Relaxed structures from a DFT study of these cases:
- HfCl4 adsorbed on a full inhibitor layer of 1-octanethiol (bound by OctSH → C8H17S* + ½ H2; 6.1 per nm²) on bare W(110)
- the reaction HfCl4 → HfCl3* + Cl* at a full inhibitor layer of 1-octanethiol (bound by OctSH → C8H17S* + ½ H2; 6.1 per nm²) on bare W(110)
- the reaction [C8H17S]* + HfCl4 → Cl* + [C8H17S]HfCl3 at a full inhibitor layer of 1-octanethiol (bound by OctSH → C8H17S* + ½ H2; 6.1 per nm²) on bare W(110)
- HfCl4 adsorbed on a full inhibitor layer of 1-octanethiol (bound by OctSH → C8H17S* + ½ H2; 6.1 per nm²), less one molecule per cell, on bare W(110)
- the reaction HfCl4 → HfCl3* + Cl* at a full inhibitor layer of 1-octanethiol (bound by OctSH → C8H17S* + ½ H2; 6.1 per nm²), less one molecule per cell, on bare W(110)
- the reaction [C8H17S]* + HfCl4 → Cl* + [C8H17S]HfCl3* at a full inhibitor layer of 1-octanethiol (bound by OctSH → C8H17S* + ½ H2; 6.1 per nm²), less one molecule per cell, on bare W(110)

They can include metastable forms and reference structures, such as a clean host or a free molecule. Learned potentials proposed many of the starting structures, and made any amorphous part.

A slab (C56ClH119S7W84), relaxed in r2SCAN+rVV10 with the first 42 atoms held:
267
Lattice="12.9382 0 0 -5.9863 11.47 0 0 0 37.5" pbc="T T F"
W 3.862 0.273 6
W 11.586 0.819 6
W 6.373 1.365 6
W 1.159 1.912 6
W 8.883 2.458 6
W 3.669 3.004 6
W -1.545 3.55 6
W 6.179 4.096 6
W 0.965 4.643 6
W 8.69 5.189 6
W 3.476 5.735 6
W -1.738 6.281 6
W 5.986 6.827 6
W 0.772 7.374 6
W 8.497 7.92 6
W 3.283 8.466 6
W -1.931 9.012 6
W 5.793 9.558 6
W 0.579 10.104 6
W -4.635 10.651 6
W 3.09 11.197 6
W 0 0 8.235
W 7.724 0.546 8.235
W 2.51 1.092 8.235
W 10.235 1.639 8.235
W 5.021 2.185 8.235
W -0.193 2.731 8.235
W 7.531 3.277 8.235
W 2.317 3.823 8.235
W 10.042 4.37 8.235
W 4.828 4.916 8.235
W -0.386 5.462 8.235
W 7.338 6.008 8.235
W 2.124 6.554 8.235
W -3.09 7.101 8.235
W 4.635 7.647 8.235
W -0.579 8.193 8.235
W 7.145 8.739 8.235
W 1.931 9.285 8.235
W -3.283 9.832 8.235
W 4.441 10.378 8.235
W -0.772 10.924 8.235
W -1.74 6.292 10.44
W 3.878 0.268 10.459
W 11.591 0.805 10.466
W 6.383 1.378 10.485
W 1.157 1.894 10.487
W 8.889 2.469 10.488
W 3.668 3 10.462
W -1.548 3.538 10.489
W 6.165 4.101 10.459
W 0.967 4.644 10.462
W 8.68 5.174 10.486
W 3.471 5.746 10.461
W 5.99 6.833 10.458
W 0.771 7.372 10.474
W 8.495 7.926 10.464
W 3.282 8.466 10.472
W -1.928 9.005 10.485
W 5.797 9.573 10.464
W 0.574 10.106 10.462
W -4.623 10.655 10.481
W 3.085 11.207 10.478
W 7.688 0.461 12.6
W 4.998 2.129 12.648
W -0.207 2.751 12.61
W 2.314 3.848 12.643
W 10.087 4.448 12.623
W 4.824 4.935 12.636
W 7.32 6.015 12.631
W 2.119 6.545 12.63
W -0.617 8.157 12.645
W -3.251 9.806 12.604
W 4.43 10.367 12.623
W 2.563 1.109 12.662
W -0.368 5.52 12.683
W -3.12 7.072 12.669
W 4.647 7.646 12.671
W 7.155 8.752 12.651
W 1.957 9.304 12.677
W -0.737 10.969 12.678
W 0.021 0.018 12.787
W 10.243 1.63 12.76
W 7.51 3.295 12.776
S 9.254 3.102 14.427
S 5.683 3.612 14.495
S 0.61 4.209 14.475
S 8.104 7.476 14.479
S 2.989 7.942 14.482
S 11.203 0.052 14.562
Cl -1.471 9.613 14.629
S 1.399 0.852 14.738
H -3.861 10.118 15.571
H -0.337 2.426 15.826
H 3.91 2.682 15.82
H 2.762 5.907 15.778
H 7.353 5.677 15.931
H 1.3 6.923 15.879
C 2.391 6.922 15.949
H 6.212 7.032 15.859
H 5.691 9.635 15.934
H 3.945 9.935 15.89
C 4.977 2.803 16.024
C -0.223 3.498 15.997
H -1.199 3.985 15.991
C 7.265 6.763 15.992
C 4.918 10.402 16.04
C -4.302 11.013 16.01
H 5.437 1.813 16.087
C 9.236 2.588 16.202
H 8.386 1.9 16.26
H 10.155 2.013 16.298
H -5.309 10.755 16.353
H 3.567 0.104 16.898
H 1.627 3.535 17.082
H 8.316 4.331 17.1
H 4.827 4.658 17.101
C 2.503 0.111 17.161
C 5.265 3.661 17.239
C 0.573 3.793 17.248
H 10.063 4.29 17.23
C 2.898 7.515 17.247
H 3.995 7.54 17.229
H 7.864 8.434 17.189
H 11.806 0.412 17.323
H 2.229 1.164 17.305
C 9.165 3.664 17.264
H 6.346 3.811 17.322
H 8.926 7.045 17.319
C 7.871 7.34 17.254
H 2.563 8.557 17.322
C 4.992 11.161 17.347
H 0.547 4.869 17.446
H 10.063 0.277 17.466
H 0.29 1.965 18.356
H 2.744 5.698 18.402
H -3.388 9.792 18.373
C 0.048 3.03 18.464
H 3.662 2.956 18.496
C 4.755 3.034 18.53
H -1.047 3.09 18.493
H 1.326 6.727 18.488
C 2.423 6.745 18.476
C 7.135 6.901 18.515
H 6.092 7.242 18.467
H 4.405 9.458 18.534
H 6.128 9.773 18.548
C -3.728 10.831 18.466
H 5.127 2.003 18.598
C 9.048 2.973 18.624
H 7.089 5.806 18.552
C 5.145 10.261 18.569
H -4.813 10.78 18.633
H 9.78 2.158 18.67
H 8.063 2.491 18.692
H -1.996 11.456 19.599
C 2.897 0.006 19.69
H 2.615 1.066 19.726
H 1.707 3.57 19.727
H 4.797 4.83 19.728
C 0.61 3.562 19.775
C 5.184 3.803 19.772
H 6.278 3.896 19.774
C 9.26 3.863 19.84
H 10.272 4.29 19.81
H 8.57 4.713 19.815
H 8.84 7.115 19.809
C 2.927 7.343 19.783
H 4.025 7.341 19.784
C 7.787 7.43 19.786
H 2.627 8.398 19.835
H 7.805 8.525 19.757
H 11.637 0.446 19.852
H 0.311 4.612 19.886
C 4.975 11.05 19.861
H 3.958 11.463 19.887
H 0.54 1.752 20.945
H -0.932 2.704 21.006
C 0.163 2.783 21.004
H 2.735 5.567 20.987
H 1.324 6.606 21.015
C 2.422 6.619 21.024
H -3.215 9.747 20.971
H -4.612 10.8 21.039
C -3.514 10.803 20.989
H 5.114 2.105 21.084
H 9.707 2.186 21.107
H 3.646 3.053 21.075
C 4.74 3.137 21.066
C 9.071 3.08 21.133
H 7.063 5.873 21.085
C 7.099 6.969 21.063
H 6.053 7.301 21.053
H 4.591 9.337 21.104
H 6.253 9.886 21.14
C 5.214 10.238 21.124
H 8.038 2.707 21.177
C -2.97 11.464 22.248
H -1.873 11.456 22.227
H 2.724 1.052 22.258
C 0.622 3.42 22.309
H 1.716 3.516 22.303
C 5.201 3.859 22.324
H 6.296 3.947 22.314
H 4.82 4.889 22.321
C 2.906 7.246 22.325
H 8.831 7.172 22.326
H 4.004 7.253 22.337
C 7.775 7.478 22.329
H 7.784 8.574 22.323
H 11.497 0.48 22.392
C 9.373 3.868 22.398
H 10.42 4.204 22.377
H 0.237 4.447 22.362
H 8.765 4.781 22.42
H 2.599 8.3 22.358
C 4.924 11.023 22.397
H 3.87 11.332 22.4
H 0.584 1.634 23.505
H -0.903 2.559 23.549
H 2.719 5.486 23.542
H -3.166 9.739 23.516
H -4.558 10.797 23.525
C -3.461 10.794 23.525
H 5.161 2.133 23.6
H 9.719 2.14 23.624
C 0.189 2.657 23.552
H 3.674 3.049 23.594
C 4.765 3.155 23.602
H 7.114 5.888 23.612
H 1.302 6.511 23.551
C 2.398 6.533 23.571
C 7.111 6.983 23.607
H 6.055 7.278 23.598
H 8.077 2.741 23.686
C 9.126 3.061 23.666
H 4.641 9.314 23.665
H 6.277 9.932 23.652
C 5.225 10.24 23.667
H 2.72 1.037 24.841
C 0.637 3.323 24.846
H -1.86 11.446 24.836
C -2.952 11.462 24.795
H 1.726 3.408 24.891
C 9.456 3.83 24.936
C 5.2 3.875 24.871
H 6.289 3.945 24.93
H 10.504 4.142 24.941
H 0.23 4.335 24.925
H 4.804 4.893 24.899
C 2.873 7.182 24.864
H 3.965 7.198 24.917
H 8.838 7.228 24.896
C 7.78 7.505 24.87
H 2.528 8.217 24.934
H 7.728 8.595 24.922
C 4.939 11.026 24.939
H 11.517 0.474 24.975
H 8.845 4.732 25.02
H 3.885 11.312 24.995
H 0.31 2.762 25.724
H 2.506 6.646 25.741
H -3.326 10.96 25.689
H 9.285 3.227 25.83
H 4.852 3.355 25.766
H 7.309 7.104 25.77
H 5.173 10.443 25.833

A molecule (C8Cl3H17HfS), relaxed in r2SCAN+rVV10:
30
C8Cl3H17HfS
C -0.198 -0.963 5.28
C -0.781 -1.07 3.878
C 0.171 -0.562 2.802
C -0.401 -0.667 1.394
C 0.551 -0.161 0.319
C -0.024 -0.273 -1.088
C 0.933 0.241 -2.158
C 0.351 0.091 -3.552
S 1.489 0.725 -4.862
H 0.723 -1.544 5.366
H -0.895 -1.332 6.035
H 0.042 0.073 5.527
H -1.042 -2.112 3.664
H -1.718 -0.505 3.823
H 1.11 -1.126 2.856
H 0.431 0.482 3.012
H -1.34 -0.103 1.341
H -0.661 -1.712 1.186
H 1.491 -0.723 0.371
H 0.809 0.884 0.522
H -0.28 -1.319 -1.294
H -0.963 0.29 -1.142
H 1.165 1.294 -1.977
H 1.881 -0.303 -2.111
H -0.63 0.6 -3.586
H 0.137 -0.948 -3.804
Hf -0.203 2.305 -5.329
Cl 0.619 3.67 -6.993
Cl -2.118 1.216 -6.062
Cl -0.651 3.549 -3.418
